Simulation summary

mBEEF predicts that a neutral Zn vacancy (VZn) (site 2 of 2) in monoclinic Zn3Rb2O4 (C2/c) (36-atom cell) has a total spin moment per cell of 2 μB and a maximum local spin moment of 0.391 μB.
DFT-r2SCAN gives the (010) surface of V9Ir (C2/m) (6.3 Å film) a theoretical band gap Eg of 0.0 eV.
DFT-PBEsol predicts that MnCoCuAl (F-43m) has a magnetic moment of 1.0 μ_B/atom.
SCAN+rVV10 gives substitutional Te on the As site (TeAs) (site 4 of 4) in monoclinic Al2Ga5As4Sb3 (Cm) (1 in 12) a theoretical highest occupied to lowest unoccupied eigenvalue gap of 0.000 eV.
HISS predicts that cubic calcium metagermanate perovskite has a bulk modulus B0 of 224 GPa. As measured, CaGeO3 (perovskite) has a bulk modulus of 198 GPa (adiabatic aggregate value).
DFT-r2SCAN gives Ag substituting for Pd (13-fold site) in Pd3Ge (I4/mcm) (1 in 24) a cell parameter a of 5.445 angstrom, a unit cell dimension c of 8.081 angstrom, a mean dopant-site bond length (CN = 13) of 2.841 angstrom and a relative change in volume per atom of 0.606 %.
DFT-PBEsol predicts that PbMn2Cl6 (P-31m) has a magnetic moment of 1.1 μ_B/atom.
DFT-PBEsol predicts that beta-MoGe2 (I4/mmm) has a DOS near EF (about ±0.4 eV) of 0.256 states/eV per atom.
DFT-HSE06 gives tetragonal ZrY2Sb3(100) (I4/mmm) (8.5 Å film) a DOS near EF (about ±0.2 eV) of 0.339 states/eV per atom.
rVV10 predicts that substitutional Se on the I site (SeI) (1-fold site) in triclinic tellurium tetraiodide (P-1) (1 in 24) has a cell parameter a of 7.066 angstrom, a b-axis length of 7.200 angstrom, a unit cell dimension c of 8.450 angstrom, an average nearest-neighbor distance at the doped site of 2.463 angstrom and a relative change in volume per atom of -1.857 %.
DFT-PBEsol gives orthorhombic Al2GaB2N5 (Imm2) an electron effective mass m* of 0.42 m_e.
r2SCAN+D3(BJ)-ATM gives tetragonal Al4Ru5Nb(101) (P4/mmm) (8.9 Å film) a DOS near EF (about ±0.2 eV) of 0.563 states/eV per atom.